At the TASK level, interstitial O near the interface of SiO2 on the polar faces of 4H-SiC (model 3) (2.8 Å into the amorphous SiO2 from interface 1, the Si face, (0001), of 4H-SiC against SiO2, bonded to 2 Si at charge 0, bonded to 2 Si at charge -2) (remark: one site in one model; the defect moves or rebonds away from this site; the same calculation in HSE06 missed its lab check) shows an effective U for charge state -1 of 1.55 eV.
At the hybrid DFT (HSE06) level, a vacancy on the Ga site near the interface of SiO₂ on both polar surfaces of GaN (3.3 Å into the GaN from interface 1, the Ga face, (0001), of GaN against SiO2, at a site bonded to 4 N) (remark: one site in one model; not converged with the cell's size; this method missed its lab check) shows an effective U for charge state -1 of 0.56 eV and an effective U for charge state -2 of 0.53 eV.